Calculated properties

Task: estimate the HSE06+SOC result for the GaAs/GaAs1−xPx (x = 0.625) interface grown on In0.3125Al0.6875P(110).
Answer: conduction band offset of the second layer with respect to the first layer 0.176 eV, valence band offset of the first layer with respect to the second layer 0.312 eV, calculated band gap of the first layer 1.381 eV and calculated band gap of the second layer 1.869 eV